At the harmonic transition-state theory on optB88-vdW//rev-vdW-DF2 level, formation of cyclo[CCCHCH(O)CH]* and H* from cyclo[CCHCH(O)CHCH]* on the Ir(100) facet (remark: the same calculation in rev-vdW-DF2 missed its lab check on barriers) shows a 200 °C forward rate constant, log10(k/s⁻¹) of 8.6, a 300 °C forward rate constant, log10(k/s⁻¹) of 9.4, a 400 °C forward rate constant, log10(k/s⁻¹) of 10.0 and a log10 of the backward rate constant in site⁻¹ s⁻¹ at 300 °C and unit coverages of 8.0.
At the harmonic transition-state theory on r2SCAN+rVV10//rev-vdW-DF2 level, the Rh(acac)(CO)2* → Rh(CO)2* + acac* step on Rh(211) with 5.6 CH3 per 100 Å² preadsorbed (1.78 nm² cell, acac: acetylacetonate) (remark: the same calculation in rev-vdW-DF2 missed its lab check on clean surfaces' barriers; the slab's lower magnetic state isn't used; may be too fast, as any rise to the separated fragments isn't counted) shows a 200 °C forward rate constant, log10(k/s⁻¹) of 8.7, a 300 °C forward rate constant, log10(k/s⁻¹) of 9.3, a 400 °C forward rate constant, log10(k/s⁻¹) of 9.8 and a log10 γ (reaction probability per gas-phase collision with the surface, no blocking by the layer, 300 °C) of 0.0.
According to harmonic transition-state theory on optB88-vdW//rev-vdW-DF2, the reaction Ru(C2H5)Cp(CO)2* + O* → Ru(C2H5)Cp(CO)* + CO2* on Ru(10-15) precovered with 5.9 O per nm² (1.69 nm² cell) (remark: the same calculation in rev-vdW-DF2 missed its lab check on clean surfaces' barriers; the layer rearranges into a higher form than its reference, and a lower one may exist; the barrier may be far too high, as the path may not begin at the reactant's lowest pose; the search may have missed a lower arrangement of the layer; the barrier may be too low, as DFT didn't follow the whole path; DFT didn't follow the whole path; may be too fast, as any rise to the separated fragments isn't counted) has a log10 of the forward reaction rate per site in s⁻¹ at unit coverages and 200 °C of -1.1, a log10 of the forward reaction rate per site in s⁻¹ at unit coverages and 300 °C of 1.3 and a log10 of the forward reaction rate per site in s⁻¹ at unit coverages and 400 °C of 3.1.
According to harmonic transition-state theory on optB88-vdW//rev-vdW-DF2, H2O2(ads) → OOH(ads) + H(ads) on Mo(110) at a CO precoverage of 12.5 nm⁻² (lateral cell area: 1.12 nm²) (remark: the same calculation in rev-vdW-DF2 missed its lab check on clean surfaces' barriers; the barrier may be far too high, as the path may not begin at the reactant's lowest pose; only an estimate, as no saddle converged; may be too fast, as any rise to the separated fragments isn't counted; a reactant or product has no intact minimum) has a 200 °C forward rate constant, log10(k/s⁻¹) of 8.1, a 300 °C forward rate constant, log10(k/s⁻¹) of 9.0 and a 400 °C forward rate constant, log10(k/s⁻¹) of 9.7.
At the harmonic transition-state theory on r2SCAN+rVV10//rev-vdW-DF2 level, Al(N(CH3)2)2* + RuCl2(CO)3* → Al(N(CH3)2)2Cl* + RuCl(CO)3* on the Al/Ru-terminated RuAl(110) surface (remark: the same calculation in rev-vdW-DF2 missed its lab check on barriers; the barrier may be too low, as DFT didn't follow the whole path; the slab's lower magnetic state isn't used) shows a log10 of the forward reaction rate per site in s⁻¹ at unit coverages and 200 °C of 8.0, a log10 of the forward reaction rate per site in s⁻¹ at unit coverages and 300 °C of 8.8, a log10 of the forward reaction rate per site in s⁻¹ at unit coverages and 400 °C of 9.3 and a log10 of the backward rate constant in site⁻¹ s⁻¹ at 300 °C and unit coverages of -1.4.